{"compound": "substitutional Ta at the Al site of the Σ5 (310)[001] symmetric tilt grain boundary in CsCl-type RhAl", "system": "A = 0.84 nm² per solute", "method": "DFT-PBEsol", "remark": "not checked against measurements", "ΔE_seg for the lowest-energy segregation site, bulk RhAl substitutional reference (negative = attractive) [eV]": -0.99}